formula; case; method; remark; result
Be/O co-substituted wurtzite AlN (8.33% of cation sites Be, 8.33% of anion sites O); zero stress, one Al₄₄Be₄N₄₄O₄ special quasirandom structure (SQS); HSE06 on r2SCAN+rVV10 geometries; this method missed its lab check; calculated band gap (counting any defect levels) 5.56 eV
tetragonal (P42/nmc) HfO₂:Sc with Sc at a cation-site fraction of 6.25% and compensating V_O at an O-site fraction of 1.56%; in-plane cell vectors of the polar phase's (001) plane scaled by -3% biaxial strain, own orientation of lowest energy, one special quasi-random Hf₃₀Sc₂O₆₃ cell; r2SCAN+rVV10; -; "volume per cation site 32.06 Å³; mean in-plane stress (positive if tensile) -9.8 GPa"
hafnon (HfSiO₄); Hf-site Sb (Sb_Hf); DD-RSH-CAM; this method missed its lab check; "highest stable charge 1 e; lowest stable charge -1 e"
MeOH adsorbed on fluorinated bixbyite In2O3(111), with 3.4 bridging F per nm²; coverage 0.56 per nm², intact; r2SCAN+rVV10; -; "shortest bond from adsorbate O to surface In 2.25 Å; shortest hydrogen bond (O-H···F, from the adsorbate's H to the acceptor) 1.58 Å; largest change in O-H bond length on adsorption 0.034 Å; largest change in C-O bond length on adsorption 0.020 Å; largest change in C-H bond length on adsorption -0.008 Å"
a-SiO₂ (4.1 OH/nm²); "reaction O-H* + MoF6 → O-MoF5* + HF at a full inhibitor layer of (dimethylamino)trimethylsilane (bound by SiMe3(NMe2) + H* → SiC3H9* + C2H7N; 2.8 per nm²), 1.45 nm² supercell"; optB88-vdW//r2SCAN+rVV10; "not checked against measurements; one patch of a glass that a learned potential made; the slab has a lower form"; "transition-state energy (relative to the separated reactants) 1.48 eV; activation barrier (from the adsorbed state) 1.93 eV; reaction energy (from the separated reactants to the adsorbed products) 0.35 eV; reaction energy (from the separated reactants to the separated products) 0.74 eV"
near-interfacial H_i defect in an a-HfO₂/a-InGaZnO₄ stack; depth of 1.3 Å in amorphous HfO₂ from interface 1, 1 O neighbor(s) in charge state +1, 2 Hf neighbor(s) in charge state -1; TASK; "one site in one model; one charge is only metastable; includes a wider rearrangement of the stack; its depth differs with its charge; the same calculation in HSE06 missed its lab check"; transition level above valence band of amorphous InGaZnO4 (+1/-1) 3.05 eV
bare Cu₂O(111) surface; ordered monolayer of the phosphonic acid C18H39O3P (R-PO(OH)2 → RPO3H* + H*, R = octadecyl, H* on a surface anion), Γ = 4.84 molecules nm⁻², 3/cell; BEEF-vdW on rev-vdW-DF2 geometries; "this kind of calculation missed its lab check; such changes were mostly too negative; a non-stoichiometric surface may be more stable; not every molecule is bonded to the surface; protons moved, so the layer isn't quite the equation's product; includes a rearrangement of the surface"; change in work function on coating (the step in the vacuum level, with no band bending) -1.02 eV
gaseous TaBr2; name: tantalum dibromide; ωB97M-V//ωB97X-D3(BJ); a ground state's spin is unsure; "Ta 5d share of the orbital emptied by vertical ionization 97 %; root-mean-square radius of the orbital emptied by vertical ionization 1.3 Å"
gas-phase reaction Mo(NEtMe)6 + H2O → Mo(NEtMe)5(OH) + HNEtMe; -; PBE0-D3(BJ); not checked against measurements; "reaction enthalpy at 298 K -37.9 kJ/mol; reaction entropy at 298 K and 1 bar 63 J/(mol K)"
amorphous Si₃N₄ with surface densities of 4.3 NH₂ and 4.3 NH per nm²; reaction N-H* + GeH4 → N-GeH3* + H2, 1.16 nm² slab cell, gas phase at 10 Pa; transition-state theory on r2SCAN+rVV10; "this method missed its lab check on sticking probabilities; its edge-sharing tetrahedra may be unusually reactive; one patch of a glass that a learned potential made; the slab has a lower form"; "Arrhenius activation energy of the reaction from the adsorbed state (250 °C) 1.87 eV; log10 of the prefactor of the reaction from the adsorbed state in s⁻¹ (250 °C) 11.2; log10 of the rate constant of the reaction from the adsorbed state in s⁻¹ (250 °C) -6.8; log10 of the reverse rate constant in s⁻¹ (250 °C) -6.4; log10 of the reaction probability per collision (250 °C) -19.2"
Σ9 (5 5 11)/(1 1 13)[1-10] asymmetric tilt grain boundary in diamond-cubic Si; -; HSE06; "not checked against measurements; a lower structure may exist"; grain boundary energy 0.846 J/m²
amorphous In-Zn oxide (In:Zn = 5:1); "In atom (with a share of the trapped electrons; neighbours O at 2.16, 2.22, 2.26, 2.26 and 2.34 Å; nearest metal Zn at 3.12 Å; 5.85 Å from the defect) at interstitial H (charge -1; as a hydroxyl; nearest metals In at 2.6 Å, In at 2.7 Å, In at 2.8 Å, In at 2.9 Å and In at 2.9 Å)"; LAK on r2SCAN geometries; "such values missed their lab check, which had only other elements; a learned potential made the glass; it may ionize in a larger cell; metals trap two of the electrons, and in HSE06 such forms are almost never as stable as charge +1; includes a lasting rearrangement of the glass"; "quadrupole coupling C_Q of ¹¹⁵In -122 MHz; field-gradient asymmetry η 0.51"
TiN(111), with a full layer of O in the places of the next N, and H on one O in three; reaction O-H* + SiMe2(NMe2)2 → O-SiMe2(NMe2)* + HNMe2 (SiMe2(NMe2)2 = bis(dimethylamino)dimethylsilane), 0.93 nm² cell; rev-vdW-DF2//r2SCAN+rVV10; not checked against measurements; reaction energy (from the separated reactants to the separated products) -0.93 eV
perovskite-structured NaTaO₃; coherently strained (001) film, biaxial ε_∥ = +1%, P21/m symmetry, referred to pseudocubic axes with b ≥ a; r2SCAN+rVV10; "this method missed its lab check; r2SCAN+rVV10 missed a lab check of how strain shifts anatase's soft mode; the soft mode is very sensitive to the pseudopotentials"; "soft-mode frequency along a 84 cm-1; soft-mode frequency along b 28 cm-1; soft-mode frequency along c 28 cm-1; soft-mode share of the ionic permittivity along a 0.90; soft-mode share of the ionic permittivity along b 0.96; soft-mode share of the ionic permittivity along c 0.24"
the aqueous equilibrium [Ru(H2O)6]²⁺ + C3H3N2⁻ ⇌ [Ru(C3H4N2)(OH)(H2O)4]⁺ + H2O; ligand, in any protonation state: imidazole; ωB97M-V/SMD//B3LYP-D4 with no outer waters; "this method missed its lab check; the method's mean absolute error on like measurements is 8.1 log units"; "log10 of the binding constant at 25 °C 16.9; standard Gibbs energy of reaction at 25 °C -96.2 kJ/mol"
atomic S adsorbed on bare Ir(111); coverage 0.98 per nm²; RPBE; the same calculation in r2SCAN+rVV10 missed its lab check; adsorption energy (negative if bound) -4.91 eV